Simulation summary

crystal	system	method	remark	barrier along the proposed path, relative to the separately adsorbed reactants [eV]
reaction acac* + HI* → Hacac* + I* on Co(0001)	Hacac: acetylacetone (enol), acac: acetylacetonate	rev-vdW-DF2	this method missed its lab check; no saddle, as the path falls straight to the products	0.09
elementary step MoI2* + H* → MoI* + HI* on Mo(110)	-	rev-vdW-DF2	this method missed its lab check; a bond is so stretched that an adsorbate may be little more than its pieces; no saddle, and the path may rise further; the top lies below the separated reactants or products	1.73
the reaction AlH(CH3)2Cl* + TiCl3* → Al(CH3)2Cl* + TiHCl3* on Al-terminated γ-TiAl(110)	-	r2SCAN+rVV10//rev-vdW-DF2	the same calculation in rev-vdW-DF2 missed its lab check; a bond is so stretched that an adsorbate may be little more than its pieces; the energy of spin polarization is rev-vdW-DF2's; the barrier may be far too high, as the path may not begin at the reactant's lowest pose; the path may not begin at the reactant's pose; no saddle, as the path falls straight to the products; the slab's lower magnetic state isn't used	0.56
reaction CuI* + Zn* → ZnI* + Cu* on Cu(111)	-	rev-vdW-DF2	this method missed its lab check; no saddle, and the path may rise further; the top lies below the separated reactants or products	0.13
the reaction Al(C2H5)2* + RhCl3* → Al(C2H5)2Cl* + RhCl2* on Al/Rh-terminated RhAl(110)	-	r2SCAN+rVV10//rev-vdW-DF2	the same calculation in rev-vdW-DF2 missed its lab check; no saddle, as the path falls straight to the products	0.01
IrH* + H* → Ir* + H2* on IrAl(110) (mixed Al/Ir termination)	-	rev-vdW-DF2	this method missed its lab check; no saddle was found on the path	1.13
the reaction IrCl(CO)3* + AlH3* → Ir(CO)3* + AlH3Cl* on Ir(111)	-	optB88-vdW//rev-vdW-DF2	the same calculation in rev-vdW-DF2 missed its lab check; a bond is so stretched that an adsorbate may be little more than its pieces; the barrier may be far too high, as the path may not begin at the reactant's lowest pose; no saddle, as the path falls straight to the products	0.68
the reaction MoNI3* + H* → MoNI2* + HI* on Mo/N-terminated β-Mo2N(001)	-	RPBE//rev-vdW-DF2	the program warned about an electronic state; the barrier may be far too high, as the path may not begin at the reactant's lowest pose; no saddle, and the path may rise further	2.75
NH3* + O* → NH2* + OH* step on the (100) surface of TiN with mixed N/Ti termination	-	optB88-vdW//rev-vdW-DF2	the same calculation in rev-vdW-DF2 missed its lab check; a lower minimum lies just before the saddle; no saddle was found on the path; the top lies below the separated reactants or products	0.09
elementary step H2O(ads) + Cl(ads) → HCl(ads) + OH(ads) on the Si-terminated (111) surface of CoSi2	-	rev-vdW-DF2	this method missed its lab check; a lower minimum lies just before the saddle; no saddle was found on the path; the top lies below the separated reactants or products	0.20
surface reaction MoF5(ads) + SiH3(ads) → MoF4(ads) + SiH3F(ads) on Si-terminated tetragonal MoSi2(112)	-	optB88-vdW//rev-vdW-DF2	the same calculation in rev-vdW-DF2 missed its lab check; no saddle, as the path falls straight to the products; further bonds break past the saddle	0.62
the reaction Al(CH3)3* + WF6* → Al(CH3)3F* + WF5* on W(110)	-	r2SCAN+rVV10//rev-vdW-DF2	the same calculation in rev-vdW-DF2 missed its lab check; an adsorbed state has a lower form, perhaps behind a barrier; no saddle, as the path falls straight to the products; further bonds break past the saddle; the top lies below the separated reactants or products	-0.74
surface reaction WCl6(ads) + SiH3(ads) → WCl5(ads) + SiH3Cl(ads) on Si-terminated tetragonal WSi2(112)	-	r2SCAN+rVV10//rev-vdW-DF2	the same calculation in rev-vdW-DF2 missed its lab check; no saddle, as the path falls straight to the products	0.11
reaction Ni(tmeda)Cl2* + SiH3* → Ni(tmeda)Cl* + SiH3Cl* on Ni/Si-terminated NiSi(111)	tmeda: tetramethylethylenediamine	rev-vdW-DF2	this method missed its lab check; no saddle, as the path falls straight to the products; further bonds break past the saddle	0.82
the reaction RhCl(CO)2* + H* → Rh(CO)2* + HCl* on Rh(111)	-	optB88-vdW//rev-vdW-DF2	the same calculation in rev-vdW-DF2 missed its lab check; no saddle, and the path may rise further	1.62
reaction TiBr* + H* → Ti* + HBr* on Si-terminated TiSi(210) (axes b < c < a)	-	rev-vdW-DF2	this method missed its lab check; no saddle, and the path may rise further	2.45
the reaction IrH* + H* → Ir* + H2* on Si-terminated IrSi(011) (axes b < a < c)	-	optB88-vdW//rev-vdW-DF2	the same calculation in rev-vdW-DF2 missed its lab check; a stray imaginary mode, so a lower structure may lie near; a lower minimum lies just before the saddle; no saddle was found on the path	0.77
ScBr* + H* → Sc* + HBr* on Al3Sc(111) (mixed Al/Sc termination)	-	optB88-vdW//rev-vdW-DF2	the same calculation in rev-vdW-DF2 missed its lab check; no saddle, and the path may rise further	3.08
surface step Al(C2H5)2* + RuCl2(CO)3* → Al(C2H5)2Cl* + RuCl(CO)3* on the aluminum-terminated (100) face of RuAl	-	optB88-vdW//rev-vdW-DF2	the same calculation in rev-vdW-DF2 missed its lab check; close to its periodic image, so may depend on the cell's size; no saddle, as the path falls straight to the products	0.34
reaction Ru(EtCp)2* + O* → Ru(cyclo[C(CHCH3)CHCHCHCH])(EtCp)* + OH* on Ru(0001) precovered with 5.0 O per nm²	1.59 nm² cell	RPBE//rev-vdW-DF2	no saddle, and the path may rise further	1.44
reaction HI* + O* → OH* + I* on Si-terminated MnP-type RhSi(011) (axes b < a < c)	-	rev-vdW-DF2	this method missed its lab check; probably too high; no saddle, as the path falls straight to the products; the top lies below the separated reactants or products	-0.03
the reaction TaI2* + H* → TaI* + HI* on Al-terminated Al3Ta(110)	-	optB88-vdW//rev-vdW-DF2	the same calculation in rev-vdW-DF2 missed its lab check; no saddle, and the path may rise further	2.01